Simulation summary

Crystal & Symmetry & System & Method & Remark & Result & expt. \\
\hline
CsCl-type PdIn & - & ruthenium at the palladium position (Ru_Pd), substituted fraction x = 1/16 & DFT (r2SCAN) & - & lattice constant a 3.262 Å; mean distance from the doped site to its 8 nearest neighbours 2.813 Å; change in volume per atom -0.483 % & - \\
ordered BeS0.5Te0.5 & I-42d, tetragonal & - & hybrid DFT (HSE06) & - & theoretical widest gap near the Fermi level 2.995 eV; theoretical gap between filled and empty levels 2.995 eV & - \\
TiNi9Sb2 & P4/mmm & neutral Ti-on-Ni antisite (site 4 of 4), 48-atom cell, from the pure elements & DFT (PBEsol) & - & formation energy 0.3 eV & - \\
Au3TaSe4 & P-43m & - & EV93 & - & hole mass (harmonic mean over directions) 0.478 m_e & - \\
Ni4Au & C2/m & - & hybrid DFT (HSE06) & doubtful: the cell isn't fully relaxed & theoretical band gap 0.0 eV & - \\
NaCl-type SrO & - & lead at the strontium position (Pb_Sr), substituted fraction x = 1/16 & DFT (PBEsol) & - & lattice constant a 5.136 Å; mean distance from the doped site to its 6 nearest neighbours 2.616 Å; change in volume per atom 0.135 % & - \\
Mg2PbSiP4 & I-4 & - & DFT (PBEsol) & - & bulk modulus 63 GPa & - \\
YAu2In & - & (110) thin film, thickness of about 7 Å, with substitution of the outermost Au by Ag & hybrid DFT (HSE06) & doubtful & work function 3.9 eV & - \\
Ga6AlBAs8 & Pm, monoclinic & neutral interstitial hydrogen atom (H_i), vs. pure elements, 32 atoms/cell & DFT (PBEsol) & - & formation energy 0.2 eV & - \\
Fe2Bi5O12 & P-1 & Se substituting for O (site 3 of 4), 1 in 24 & DFT (PBEsol) & not the ground state; doubtful: it relaxed to a cell whose proportions differ from the given one's by over 8% & density of states within about 0.4 eV of the Fermi level 0.288 states/eV per atom; spin polarisation near the Fermi level -29.04 %; net spin moment of the cell 9.749 μB; largest spin moment on one atom 1.853 μB & - \\
SrPSe3 & P2_1/c, monoclinic & (110)-oriented surface, 9.2 Å thick layer & DFT (PBEsol) & - & surface energy 0.5 J/m2 & - \\
Y2AgCu4Ga3 & C222 & Sn substituting for Ga (4-fold site), 1 in 9 & DFT (r2SCAN) & - & density of states within about 0.4 eV of the Fermi level 0.494 states/eV per atom & - \\
KTlCl2 & Fm-3m, cubic & (110)-oriented surface, 10.6 Å thick layer & WC & - & ionization potential 5.6 eV & - \\
Co2Pd9Au & P4/mmm & Fe substituting for Co, 1 in 8 & DFT (r2SCAN) & - & density of states within about 0.4 eV of the Fermi level 0.865 states/eV per atom; spin polarisation near the Fermi level -38.66 %; net spin moment of the cell 29.76 μB; largest spin moment on one atom 3.491 μB & - \\
PbTi2SnO6 & Amm2 & - & DFT (PBEsol) & - & lattice constant a 3.819 Å; lattice constant b 7.620 Å; lattice constant c 8.940 Å; density 6.609 g/cm³; mean distance to the nearest neighbour 1.970 Å; mean distance from Ti to its 5 nearest neighbours 1.926 Å & - \\
MnCo8 & I4/mmm & - & PET-OMat-S (machine-learned potential) & - & elastic constant C44 116.9 GPa; Poisson's ratio (Hill average) 0.286; longitudinal speed of sound in a polycrystal 5.442 km/s; transverse speed of sound in a polycrystal 2.978 km/s; elastic Debye temperature 442.6 K & - \\
Ni5Cu3In4 & P3m1 & Pt substituting for Cu (next to 5 In and 9 Ni), 1 in 9 & r²SCAN+rVV10 & - & substitution energy -0.6 eV & - \\
stannite-type Cu2HgSnSe4 & - & magnesium at the tin position (Mg_Sn), substituted fraction x = 1/4 & MACE-MPA-0 (machine-learned potential) & - & substitution energy -1.0 eV & - \\
Hf6In5Sb & Cmmm & (010) surface, 6.6 Å film & DFT (r2SCAN) & - & work function 4.0 eV & - \\
Mg2PtSn & P6_3/mmc, hexagonal & - & DFT (PBEsol) & without LO-TO splitting & highest zone-center phonon 303 cm-1 & - \\
Rh2Co3Ni & P3m1, trigonal & (11-20)-oriented surface, 3.9 Å thick layer & DFT (r2SCAN) & doubtful: it includes the strain energy of another functional's geometry & surface energy 2.4 J/m2 & - \\
Pt2In3 & - & (0001) thin film, thickness of about 11 Å, with substitution of the outermost In by Zn & DFT-LDA & - & density of states within about 0.2 eV of the Fermi level 0.389 states/eV per atom & - \\
CaTiF6 & C2/m, monoclinic & lutetium at the calcium position (Lu_Ca), substituted fraction x = 1/4 & DFT (PBEsol) & - & net spin moment of the cell 1 μB; largest spin moment on one atom 0.261 μB & - \\
Cd2Zn4S3Se3 & Pm & Sb substituting for Se (site 2 of 3), 1 in 6 & DFT (r2SCAN) & - & lattice constant a 7.056 Å; lattice constant b 3.939 Å; lattice constant c 10.08 Å; mean distance from the doped site to its 4 nearest neighbours 2.643 Å; change in volume per atom 1.644 % & - \\
GeS2 & I-42d & Ir substituting for Ge, 1 in 10 & DFT (PBEsol) & doubtful & theoretical widest gap near the Fermi level 0.384 eV & undoped GeS2 (amorphous): optical gap = 3.15 eV \\
NaICl2 & P63/mmc & - & MS0 & - & hole mass (harmonic mean over directions) 1.411 m_e & - \\
NiAgCu4 & P-3m1, trigonal & (10-10)-oriented surface, 9.0 Å thick layer & DFT (PBEsol) & - & density of states within about 0.2 eV of the Fermi level 0.543 states/eV per atom & - \\
TaNb3Se3S3 & Pm & - & BEEF-vdW & - & volume 20 Å³/atom & - \\
MgCd4S3Se2 & R3m & (11-20) surface, 4.2 Å film & HISS & - & theoretical band gap 3.5 eV & - \\
α-SnO & - & hafnium at the tin position (Hf_Sn), substituted fraction x = 1/16 & mBEEF & - & density of states within about 0.4 eV of the Fermi level 0.116 states/eV per atom & - \\
Ti2ZrMoSe8 & C2/m, monoclinic & 2D form, layer number N = 1 & rVV10 & - & magnetic moment 0.1 μB/atom & - \\
AgTeF6 & Fm-3m, cubic & - & DFT (PBEsol) & - & density of states within about 0.2 eV of the Fermi level 0.161 states/eV per atom; shear modulus (Hill average) 11.53 GPa; Young's modulus (Hill average) 31.93 GPa; elastic constant C11 92.27 GPa; elastic constant C12 23.17 GPa; elastic constant C44 4.32 GPa & - \\